transition-state theory on r2SCAN+rVV10 gives the reaction O-H* + RuCp2 → O-Ru(C5H5)* + CpH (RuCp2 = bis(cyclopentadienyl)ruthenium) at a full inhibitor layer of trimethoxy(propyl)silane (bound by Si(nPr)(OMe)3 + H* → SiC5H13O2* + CH4O; 2.8 per nm²) on a-SiO2 (4.1 OH/nm²) (1.45 nm² cell, gas at 10 Pa) (remark: not checked against measurements; from a constrained structure, not a true saddle; one patch of a glass that a learned potential made; the final products' energy is unknown; the slab has a lower form; with estimated vibrations) a log10 of the net rate per site in s⁻¹, ignoring competing reactions (150 °C) of -61.0, a log10 of the net rate per site in s⁻¹, ignoring competing reactions (250 °C) of -49.5 and a log10 of the net rate per site in s⁻¹, ignoring competing reactions (350 °C) of -41.7.
transition-state theory on r2SCAN+rVV10 gives the reaction HfCp(NMe2)3 → Hf(C5H5)(NMe2)2* + NMe2* (HfCp(NMe2)3 = (cyclopentadienyl)tris(dimethylamido)hafnium) at a full inhibitor layer of trimethoxy(propyl)silane (bound by Si(nPr)(OMe)3 → SiC5H13O2* + CH2O* + ½ H2; 2.0 per nm²) on bare W(110) (1.48 nm² cell, gas at 10 Pa) (remark: not checked against measurements; from a constrained structure, not a true saddle; the final products' energy is unknown; the inhibitors move aside, over an unknown barrier; with estimated vibrations) a log10 of the net rate per site in s⁻¹, ignoring competing reactions (150 °C) of -44.9, a log10 of the net rate per site in s⁻¹, ignoring competing reactions (250 °C) of -37.6 and a log10 of the net rate per site in s⁻¹, ignoring competing reactions (350 °C) of -32.7.
transition-state theory on rev-vdW-DF2//r2SCAN+rVV10 gives the reaction [C4H9O3P]H* + MoO2Cl2 → [C4H9O3P]MoO2Cl* + HCl at a full inhibitor layer of butylphosphonic acid (bound by BuPO3H2 + OH* → PC4H10O3* + H2O; 3.3 per nm²) on amorphous HfO2 with 6.7 OH per nm² (1.19 nm² cell, gas at 10 Pa) (remark: not checked against measurements; an unconfirmed saddle; one patch of a glass that a learned potential made; the separated products may be too high; with estimated vibrations) a log10 of the net rate per site in s⁻¹, ignoring competing reactions (250 °C) of -3.6, a log10 of the net rate per site in s⁻¹, ignoring competing reactions (400 °C) of -2.9 and a log10 of the net rate per site in s⁻¹, ignoring competing reactions (550 °C) of -2.5.
transition-state theory on rev-vdW-DF2//r2SCAN+rVV10 predicts that the reaction [C2H3O2]* + Ru(dmpd)2 → dmpd* + [C2H3O2]Ru(dmpd)* (Ru(dmpd)2 = bis(2,4-dimethylpentadienyl)ruthenium) at a full inhibitor layer of acetic acid (bound by AcOH → C2H3O2* + ½ H2; 7.6 per nm²) on bare ruthenium(0001) (1.57 nm² cell, gas at 10 Pa) (remark: not checked against measurements; a surface atom is drawn up, over an unknown barrier; from a constrained structure, not a true saddle; its electronic state is in doubt; the final products' energy is unknown; with estimated vibrations) has a log10 of the net rate per site in s⁻¹, ignoring competing reactions (150 °C) of -97.3, a log10 of the net rate per site in s⁻¹, ignoring competing reactions (250 °C) of -79.3 and a log10 of the net rate per site in s⁻¹, ignoring competing reactions (350 °C) of -66.9.